First-principles data

We ran ωB97M-V//ωB97X-D3(BJ) on the reactant complex of the gas-phase reaction Si(CH3)3(N(CH3)2) + SiH3OH → Si(CH3)3(OSiH3) + HN(CH3)2 (singlet; second reactant: a molecular model of a lone silanol, in its smallest model; surface modeled: silica) (remark: not checked against measurements) and found that its ΔH_298 with respect to the isolated reactants is -36.1 kJ mol⁻¹.
When the reactant complex of the gas-phase oxidative addition RhCl3 + SiH4 → RhH(SiH3)Cl3 (singlet) is calculated with r2SCAN-D4//ωB97X-D3(BJ) (remark: not checked against measurements; a ground state's spin is unsure), the ΔH_298 with respect to the isolated reactants is -58.4 kJ mol⁻¹.
When the reactant complex of the gas-phase oxidative addition Rh(C2H4)(acac) + CH3CH2I → Rh(C2H4)(C2H5)(acac)I (singlet; acac: acetylacetonate) is calculated with ωB97M-V//ωB97X-D3(BJ) (remark: not checked against measurements), the ΔH_298 with respect to the isolated reactants is -101.4 kJ mol⁻¹.
We ran ωB97M-V//ωB97X-D3(BJ) on the WH(O)2Cl···SiH3SiH2Cl product complex formed by gas-phase ligand exchange between WO2Cl2 and Si2H6 (S = 0) (remark: not checked against measurements) and found that its ΔH_298 with respect to the isolated reactants is 13.6 kJ mol⁻¹.
We ran ωB97M-V//ωB97X-D3(BJ) on the entrance-channel complex of the gas-phase SiCl3(CH2CH2CH3) + HOSiH2OSiH2OH → SiCl2(CH2CH2CH3)(OSiH2OSiH2OH) + HCl reaction (singlet; second reactant: a molecular model of a pair of neighbouring silanols; surface modeled: silica) (remark: not checked against measurements) and found that its ΔH_298 with respect to the isolated reactants is -26.4 kJ mol⁻¹.
When an intermediate of the gas-phase ligand exchange HfF4 + AlCl3 → HfClF3 + AlCl2F (singlet, with both the old and the new bonds) is calculated with PW6B95-D3(BJ)//ωB97X-D3(BJ) (remark: not checked against measurements), the ΔH_298 with respect to the isolated reactants is -130.6 kJ mol⁻¹.
We ran PBE0-D3(BJ)//ωB97X-D3(BJ) on the pre-reactive complex of MoOCl4 and N2H4 in their gas-phase addition to form Mo(NH2NH)(OH)Cl4 (S = 0) (remark: not checked against measurements) and found that its ΔH_298 with respect to the isolated reactants is -89.2 kJ mol⁻¹.
When an intermediate formed when ScBr3 undergoes gas-phase ligand exchange with AlCl3 to yield ScBr2Cl and AlBrCl2 (spin singlet, original and newly formed bonds coexisting) is calculated with r2SCAN-D4//ωB97X-D3(BJ) (remark: not checked against measurements), the ΔH_298 with respect to the isolated reactants is -157.0 kJ mol⁻¹.
We ran PW6B95-D3(BJ)//ωB97X-D3(BJ) (ωB97X-V for some structures) on an intermediate of the gas-phase ligand exchange Mo(N(CH3)2)4 + BH3 → MoH(N(CH3)2)3 + BH2N(CH3)2 (singlet, with both the old and the new bonds) (remark: not checked against measurements) and found that its ΔH_298 with respect to the isolated reactants is -194.3 kJ mol⁻¹.
When the product complex of the gas-phase reaction Hf(N(CH3)2)3Cp + HOSiH2OSiH2OH → Hf(OSiH2OSiH2OH)(N(CH3)2)3 + CpH (singlet; second reactant: a molecular model of a pair of neighbouring silanols; surface modeled: silica) is calculated with ωB97M-V//ωB97X-D3(BJ) (remark: not checked against measurements), the ΔH_298 with respect to the isolated reactants is -80.0 kJ mol⁻¹.
When the product complex of the gas-phase reaction Si(CH3)2(N(CH3)2)2 + Si(OCH3)(OSiH3)3 → Si(CH3)2(OCH3)(N(CH3)2) + Si(OSiH3)3(N(CH3)2) (singlet; second reactant: a molecular model of a methoxy group; surface modeled: silica) is calculated with PW6B95-D3(BJ)//ωB97X-D3(BJ) (remark: not checked against measurements), the ΔH_298 with respect to the isolated reactants is -38.2 kJ mol⁻¹.
We ran ωB97M-V//ωB97X-D3(BJ) on the product complex of the gas-phase ligand exchange IrF6 + Al(C2H5)3 → Ir(C2H5)F5 + Al(C2H5)2F (quartet) (remark: not checked against measurements; strong spin-orbit coupling is left out) and found that its ΔH_298 with respect to the isolated reactants is -584.1 kJ mol⁻¹.
We ran PW6B95-D3(BJ)//ωB97X-D3(BJ) on the reactant complex of the gas-phase abstraction PtCl2(CO)2 + SiCl3 → PtCl(CO)2 + SiCl4 (doublet) (remark: not checked against measurements; strong spin-orbit coupling is left out) and found that its ΔH_298 with respect to the isolated reactants is -67.7 kJ mol⁻¹.
When the reactant complex of the gas-phase abstraction Ru(CH2CHCHCH2)(PhEt) + Cl → Ru(cyclo[C(CHCH3)CHCHCHCHCH])(CH2CHCHCH2) + HCl (doublet; PhEt: ethylbenzene) is calculated with ωB97M-V//ωB97X-D3(BJ) (remark: not checked against measurements), the ΔH_298 with respect to the isolated reactants is -171.9 kJ mol⁻¹.
We ran PBE0-D3(BJ)//ωB97X-D3(BJ) on the reactant complex of the gas-phase reaction NH3 + cyclo[OSiH2OSiH2] → NH2SiH2OSiH2OH (singlet; second reactant: a molecular model of a siloxane ring of two Si; surface modeled: silica) (remark: not checked against measurements) and found that its ΔH_298 with respect to the isolated reactants is -44.3 kJ mol⁻¹.
We ran PW6B95-D3(BJ)//ωB97X-D3(BJ) on the product complex of the gas-phase ligand exchange ZrF4 + Si2H6 → ZrHF3 + SiH3SiH2F (singlet) (remark: not checked against measurements) and found that its ΔH_298 with respect to the isolated reactants is 59.4 kJ mol⁻¹.
We ran PBE0-D3(BJ)//ωB97X-D3(BJ) on the entrance complex for the TaI4 + SiCl3I abstraction channel of the gas-phase TaI5 + SiCl3 reaction (doublet state) (remark: not checked against measurements; strong spin-orbit coupling is left out) and found that its ΔH_298 with respect to the isolated reactants is -15.5 kJ mol⁻¹.
We ran ωB97M-V//ωB97X-D3(BJ) on an intermediate formed when MoO2Cl2 undergoes gas-phase ligand exchange with AlI3 to yield MoO2ClI and AlClI2 (spin singlet, original and newly formed bonds coexisting) (remark: not checked against measurements) and found that its ΔH_298 with respect to the isolated reactants is -48.5 kJ mol⁻¹.
We ran PBE0-D3(BJ)//ωB97X-D3(BJ) on the SiH2ClI···AlClI2 product complex formed by gas-phase ligand exchange between SiH2Cl2 and AlI3 (S = 0) (remark: not checked against measurements) and found that its ΔH_298 with respect to the isolated reactants is -39.5 kJ mol⁻¹.
When the reactant complex of the gas-phase reaction Hf(N(CH3)2)3Cp + cyclo[OSiH2OSiH2] → Hf(OSiH2OSiH2N(CH3)2)(N(CH3)2)2Cp (singlet; second reactant: a molecular model of a siloxane ring of two Si; surface modeled: silica) is calculated with PW6B95-D3(BJ)//ωB97X-D3(BJ) (remark: not checked against measurements), the ΔH_298 with respect to the isolated reactants is -76.1 kJ mol⁻¹.
When the reactant complex of the gas-phase reaction Hf(CH3)2Cp2 + Si(OH)(OSiH3)3 → Hf(CH3)Cp2(OH) + Si(CH3)(OSiH3)3 (singlet; second reactant: a molecular model of a lone silanol; surface modeled: silica) is calculated with PW6B95-D3(BJ)//ωB97X-D3(BJ) (remark: not checked against measurements), the ΔH_298 with respect to the isolated reactants is -33.4 kJ mol⁻¹.
When the reactant complex of the gas-phase ligand exchange Pt(MeCp)(CH3)3 + AlI3 → Pt(MeCp)(CH3)2I + Al(CH3)I2 (S = 0) is calculated with ωB97M-V//ωB97X-D3(BJ) (remark: not checked against measurements), the ΔH_298 with respect to the isolated reactants is -97.6 kJ mol⁻¹.
When the product complex of the gas-phase ligand exchange TiF4 + Al(N(CH3)2)3 → Ti(N(CH3)2)F3 + Al(N(CH3)2)2F (S = 0) is calculated with r2SCAN-D4//ωB97X-D3(BJ) (remark: not checked against measurements), the ΔH_298 with respect to the isolated reactants is -212.1 kJ mol⁻¹.
We ran ωB97M-V//ωB97X-D3(BJ) on the pre-reactive complex for the oxidative addition reaction Ru(CO)4 + H2O → RuH(OH)(CO)4 in the gas phase (S = 0) (remark: not checked against measurements) and found that its ΔH_298 with respect to the isolated reactants is -28.7 kJ mol⁻¹.
We ran PBE0-D3(BJ)//ωB97X-D3(BJ) on an intermediate of the gas-phase ligand exchange Ni(CH2CHCH2)Cp + Al(CH3)3 → Ni(CH2CHCH2)(CH3) + Al(CH3)2Cp (spin singlet, original and newly formed bonds coexisting) (remark: not checked against measurements) and found that its ΔH_298 with respect to the isolated reactants is -21.1 kJ mol⁻¹.
We ran r2SCAN-D4//ωB97X-D3(BJ) on the entrance-channel complex of the gas-phase RhCl(CO)2 + HI → RhI(CO)2 + HCl protolysis (S = 0) (remark: not checked against measurements) and found that its ΔH_298 with respect to the isolated reactants is -73.6 kJ mol⁻¹.
When the product complex of the gas-phase ligand exchange Ir(acac)(CO)2 + BH3 → IrH(CO)2 + BH2OC(CH3)(CHC(CH3)(O)) (singlet; acac: acetylacetonate) is calculated with PBE0-D3(BJ)//ωB97X-D3(BJ) (remark: not checked against measurements), the ΔH_298 with respect to the isolated reactants is -121.6 kJ mol⁻¹.
When an intermediate of the gas-phase ligand exchange MoOCl4 + Al(C2H5)3 → MoO(C2H5)Cl3 + Al(C2H5)2Cl (singlet, with both the old and the new bonds, off the path) is calculated with PW6B95-D3(BJ)//ωB97X-D3(BJ) (remark: not checked against measurements), the ΔH_298 with respect to the isolated reactants is -58.8 kJ mol⁻¹.
We ran PW6B95-D3(BJ)//ωB97X-D3(BJ) on an intermediate of the gas-phase ligand exchange NbF5 + TiCl4 → NbClF4 + TiCl3F (singlet, with both the old and the new bonds) (remark: not checked against measurements) and found that its ΔH_298 with respect to the isolated reactants is -34.9 kJ mol⁻¹.
When the entrance-channel complex of the gas-phase WCl6 + N2H4 → W(NH2NH)Cl5 + HCl protolysis (S = 0) is calculated with r2SCAN-D4//ωB97X-D3(BJ) (remark: not checked against measurements), the ΔH_298 with respect to the isolated reactants is -21.0 kJ mol⁻¹.
When an oxidative-addition intermediate in the homogeneous gas reaction between RhCl(PF3) and SiH2Cl2 that produces RhH(SiHCl2)Cl(PF3) (spin triplet, original bonds retained alongside the new ones) is calculated with r2SCAN-D4//ωB97X-D3(BJ) (remark: not checked against measurements), the ΔH_298 with respect to the isolated reactants is -73.4 kJ mol⁻¹.
When the reactant adduct in the vapor-phase ligand-exchange step MoO2I2 + BH3 → MoH(O)2I + BH2I (S = 0) is calculated with ωB97M-V//ωB97X-D3(BJ) (remark: not checked against measurements), the ΔH_298 with respect to the isolated reactants is -80.0 kJ mol⁻¹.